Q: What does DFT (r2SCAN) give for C14 HfFe2 (space group P63/mmc)?
A: The ΔH_f is -0.24 eV atom⁻¹.

Task: estimate the DFT (r2SCAN) result for LiBa2OsN4 (space group P21/m, #11).
Answer: per-atom electron population of the occupied Ba(5p) states 5.9, occupied Ba 5p band center relative to the Fermi level -13.87 eV, per-atom electron population of the occupied Os(5d) states 5.1, occupied Os 5d band center relative to the Fermi level -6.71 eV, per-atom electron population of the occupied N(2p) states 4.2 and occupied N 2p band center relative to the Fermi level -4.35 eV

Task: estimate the DFT (r2SCAN) result for SrCrOsO6 (space group P312, #149).
Answer: abs(m_spin) on Cr (SOC) 2.02 μ_B and abs(m_spin) on Os (SOC) 0.72 μ_B

Task: estimate the r²SCAN+rVV10 result for Zr2At3Cl3 (space group Amm2).
Answer: energy above hull (E_hull) 29 meV atom⁻¹, density ρ 5.41 g/cm3 and formation energy E_f calculated with spin–orbit coupling (SOC) -1.380 eV atom⁻¹

Q: What does DFT (r2SCAN) give for Mg3Pd (space group Cmcm, #63)?
A: The maximum ρλ over the transport axes is 14.5 ×10⁻¹⁶ Ω m².

Task: estimate the r²SCAN+rVV10 result for Rb2Ag2SrCl6 (space group C2/m, #12).
Answer: electron mass in a direction 10° away from the perpendicular to the b–c plane 0.43 m₀, electron effective mass along b 0.49 m₀ and m_e* (10° from [001]) 0.58 m₀

Task: estimate the DFT (r2SCAN) result for SrNiPdZn (space group R3m, #160).
Answer: bulk modulus B_0 61 GPa

Q: What does DFT (r2SCAN) give for Sr2Au2Zn (space group Immm, #71)?
A: The visible light transmittance of a 10 nm film is 45 %, the energy width ΔE of the hyperbolic window is 0.00 eV and the average interband dielectric loss factor ε″ over the 800–2500 nm band is 37.

Task: estimate the DFT (r2SCAN) result for Zr2GaSb3 (space group P-4m2).
Answer: Ga–Sb nearest-neighbor distance 2.78 Å and Zr–Sb nearest-neighbor distance 2.99 Å

Task: estimate the r²SCAN+rVV10 result for Ba5Sr5Bi6 (space group Amm2).
Answer: Sr–Bi nearest-neighbor distance 3.37 Å and Ba–Bi nearest-neighbor distance 3.44 Å

Task: estimate the DFT (r2SCAN) result for Ni12SiB5 (space group Immm, #71).
Answer: cell volume per atom 9.0 Å^3/atom

Task: estimate the hybrid DFT (HSE06) result for Ho2Ge2O7 pyrogermanate (remark: 4f levels left out).
Answer: calculated band-gap energy 5.77 eV

Task: estimate the DFT (r2SCAN) result for Pt8Si (space group I4/mmm, #139).
Answer: Re(ε) at 633 nm -11 and optical dielectric constant (imaginary part, 633 nm) 24

Q: What does DFT (r2SCAN) give for Rb4MgU3O12 (space group Im-3m, #229)?
A: The mean net atomic charge of Rb from Bader analysis is 0.85 e, the mean net atomic charge of Mg from Bader analysis is 1.78 e, the mean net atomic charge of U from Bader analysis is 2.97 e and the mean net atomic charge of O from Bader analysis is -1.17 e.

Task: estimate the r²SCAN+U result for Ba3VO5 (space group I4/mcm).
Answer: energy separation to the next valence band of the same spin 1.43 eV

Task: estimate the r²SCAN+rVV10 result for (H3O)CF3SO3 (space group P21/c, #14).
Answer: ΔH_f -1.37 eV atom⁻¹

Task: estimate the r²SCAN+rVV10 shifted to the HSE06 gap result for KAgB2Br8 (space group R-3, #148).
Answer: direct absorption edge (α = 1 μm⁻¹) 5.09 eV, calculated absorption edge offset above E_g 0.38 eV, direct absorption edge (α = 10 μm⁻¹) 5.56 eV, coefficient of direct absorption for 589 nm light 0.00 per μm and ideal solar cell efficiency η (thickness L = 0.5 μm, direct absorption) 0.0 %

Q: What does r²SCAN+U give for Li3WF7 (space group R3m, #160)?
A: The magnetization is 0.18 T.

Task: estimate the DFT (r2SCAN) result for LaZn3Al (space group Cmme).
Answer: Zn–Zn nearest-neighbor distance 2.50 Å, Zn–Al nearest-neighbor distance 2.59 Å and La–Zn nearest-neighbor distance 3.24 Å

Q: What does DFT (r2SCAN) give for ScFe4Sn (space group F-43m, #216)?
A: The Re(ε) at 633 nm is -1.6 and the optical dielectric constant (imaginary part, 633 nm) is 29.

Q: What does DFT (r2SCAN) give for Sr2PtGa4Sn2 (space group I4/mmm, #139)?
A: The cell volume per atom is 23.0 Å^3/atom.

Task: estimate the r²SCAN+U shifted to the HSE06 gap result for Tl2NiAsF6 (space group P-1, #2).
Answer: static refractive index n(0) 1.93, clamped-ion dielectric permittivity ε(∞) 3.73, real part of the complex refractive index at 589 nm 2.09, Δn (long-wavelength limit) 0.141, birefringence (λ = 589 nm) 0.368 and direct absorption edge (α = 1 μm⁻¹) 2.20 eV

Task: estimate the DFT (r2SCAN) result for ScZr2NiCu2Al3 (space group Amm2, #38).
Answer: V_zz at the Sc nucleus -2.51 ×10²¹ V/m², Sc quadrupolar asymmetry parameter η_Q 0.20, unsigned quadrupole coupling constant (QCC) of Sc 13.3 MHz, highest ν_NQR(Sc) 2.85 MHz, V_zz at the Zr nucleus -5.41 ×10²¹ V/m² and Zr quadrupolar asymmetry parameter η_Q 0.60

Task: estimate the r²SCAN+rVV10 result for KCeInSe3 (space group P21/m, #11).
Answer: average Bader volume of K 22.4 Å³, average Bader volume of Ce 20.4 Å³, average Bader volume of In 24.6 Å³ and average Bader volume of Se 38.9 Å³

Q: What does hybrid DFT (HSE06) give for RbRhIO6 (space group P312, #149)?
A: The calculated E_g (direct) is 1.89 eV.

Task: estimate the r²SCAN+rVV10 result for Na2CePuTe4 (space group P2/m, #10).
Answer: cell volume per atom 33.0 Å^3/atom

Q: What does DFT (r2SCAN) give for Ti6CN (space group C2/m) (remark: elastically unstable)?
A: The elastic constant C46 is -49.3 GPa.

Task: estimate the DFT (r2SCAN) result for Zr3Ni2PdZn3 (space group P-62m, #189).
Answer: cell volume per atom 16.0 Å^3/atom

Task: estimate the r²SCAN+rVV10 result for MgAu2F12 (space group P-4m2, #115).
Answer: average Bader volume of Mg 5.7 Å³, average Bader volume of Au 12.0 Å³ and average Bader volume of F 14.2 Å³

Task: estimate the DFT (r2SCAN) result for Rh2IrZn (space group P4/mmm, #123).
Answer: maximum ρλ over the transport axes 9.56 ×10⁻¹⁶ Ω m²

Q: What does DFT (r2SCAN) give for SmTiGe (space group I4/mmm, #139)?
A: The bulk modulus B_0 is 86 GPa.

Task: estimate the DFT (r2SCAN) result for Ba4PdZn (space group C2/c, #15).
Answer: cell volume per atom 44.8 Å^3/atom